Simulation summary

## Ca-Au compound Ca₃Au [Pnma]
r2SCAN results
magnetic moment per atom: 0.00 μ_B/atom

## double perovskite NbLuBa₂O₆
HSE06 results
calculated Eg (direct): 4.53 eV

## Li-La-Ni compound Li₃La₂Ni₂ [Cmmm]
r2SCAN with the coupling to phonons results
Sommerfeld coefficient γ (r2SCAN, SOC-corrected where applicable): 16.41 mJ/(mol K²)

## terbium telluride (Tb₅Te₆) [C2/m], (101) surface plane
r2SCAN+rVV10 results
surface energy γ: 0.57 J/m²

## TbCN₂F [Cmcm]
r2SCAN results
cell volume per atom: 11.8 Å^3/atom

## strontium calcium titanium oxide (Sr₃CaTi₄O₁₂) [C2]
G0W0 with spin-orbit coupling results
calculated band-gap energy: 3.90 eV

## CuNH₃Cl(312) [I2₁3]
r2SCAN+rVV10 results
surface energy γ: 0.23 J/m²

## ordered LaTe₀.₇₅S₀.₂₅ [R3̄m]
r2SCAN+rVV10 results
heat of formation: -1.98 eV per atom

## Zr-Rh-Cu compound ZrRhCu₂ [I4/mmm], (001) surface plane
r2SCAN+rVV10 results
surface energy γ: 2.27 J/m²

## cinnabar (HgS) [P3221]
DD-r2SCANH with spin-orbit coupling results
calculated band-gap energy: 2.37 eV
measured: band gap 2.1 eV (red HgS)

## cesium cerium telluride (Cs₂Ce₂Te₅) [Cmce]
HSE06 results
calculated band-gap energy: 0.77 eV

## NaAgPdSe2 [Cmc21]
r2SCAN+rVV10 results
bulk modulus B: 55 GPa